single Nb atom adsorbed on Cu(110) by transition-state theory on PBEsol with r2SCAN+rVV10's prefactor (remark: the same calculation in r2SCAN+rVV10 missed its lab check on barriers; the adatom is metastable, as it's lower once it enters or rearranges the surface; functionals disagree on its spin) → adatom hop rate per path along the second-easiest diffusion direction at 25 °C 5e-23 s⁻¹, adatom hop rate per path along the second-easiest diffusion direction at 100 °C 5.1e-16 s⁻¹, adatom hop rate per path along the second-easiest diffusion direction at 250 °C 5e-08 s⁻¹, adatom hop rate per path along the second-easiest diffusion direction at 400 °C 0.0013 s⁻¹
adsorbed Mg monomer on Ge(100)-(2×1) with one H at each end of every surface dimer by transition-state theory on HSE06//r2SCAN+rVV10 with r2SCAN+rVV10's prefactor (remark: the same calculation in r2SCAN+rVV10 missed its lab check on barriers; the prefactor is assumed, and may be tenfold off; only a scale, as the barrier is under 3 kT) → adatom hop rate per path along the second-easiest diffusion direction at 250 °C 3e+11 s⁻¹, adatom hop rate per path along the second-easiest diffusion direction at 400 °C 5.3e+11 s⁻¹